Computed values

A Si atom (bonded to 3 Si at 2.32 to 2.36 Å and 1 Ge at 2.39 Å; 3.9 Å from the defect's centre; 6.3 Å into the Si0.75Ge0.25 from the interface) at a Ge vacancy (charge -1; spin moment 1 μB; 6.3 Å into the Si0.75Ge0.25 from the interface) in a stack of SiO2/Si0.75Ge0.25(001) system with the in-plane lattice parameter fixed to that of Si was studied in HSE06 (remark: one small model of the interface; the alloy is an ordered stand-in), where its q_Si (IAO, ground state) equals 0.00 e.